When SbSe2 in C2/m is calculated with HSE06+D3, the calculated band gap is 1.31 eV.

We ran LDA on Ta$_\text{U}$ in UCuSb in #194 (1 in 12) and found that its density of states within about 0.4 eV of the Fermi level is 1.617 states/eV per atom, its spin polarisation near the Fermi level is 18.95 %, its net spin moment of the cell is 17.94 μB and its largest spin moment on one atom is 1.856 μB.

We ran HSE06 on a (110)-oriented film of LaCoPdP$_2$ (about 8 Å thick ({100} on the underlying tetragonal axes)) and found that its calculated band gap is 0.00 eV.

We ran r2SCAN on Ti$_3$TaMo$_8$ (001) in #71 (9.5 Å film) and found that its mean distance to the nearest neighbour is 2.594 Å, its distance between the film's outermost nuclei is 7.948 Å and its shortest distance between two atoms is 2.444 Å.

We ran WC on a neutral Cu vacancy in CoNiCuAl2 in P3m1 (30-atom cell, from the pure elements) (remark: doubtful: it includes the strain energy of another functional's geometry) and found that its formation energy is 1.92 eV.

When CuAsO4 in I41md is calculated with LDA, the calculated band gap is 0.00 eV.

When Ga$_\text{As}$ in Ni$_5$SiAs in #123 (1 in 4) is calculated with PBEsol, the density of states within about 0.4 eV of the Fermi level is 0.423 states/eV per atom.

We ran MS-PBEl on ZrCr$_6$Ge$_6$ in #191 and found that its density of states within about 0.4 eV of the Fermi level is 0.701 states/eV per atom.

We ran r2SCAN+SOC on the (100) surface of MgNb2S4 in Pnnm (11.5 Å film) (remark: doubtful: it includes the strain energy of another functional's geometry) and found that its surface energy is 1.59 J/m².

When Hf$_\text{Ti}$ in MoSi2-type Ti$_2$Pd in #139 (1 in 18) is calculated with WC, the density of states within about 0.4 eV of the Fermi level is 0.785 states/eV per atom.

We ran PBEsol on the (100) surface of FeCuAl in P4/nmm (4.4 Å film) and found that its net magnetic moment is 0.83 μB per atom.

We ran PBEsol on TiTaPtAl$_3$ (110) in #38 (8.2 Å film) and found that its work function is 4.24 eV.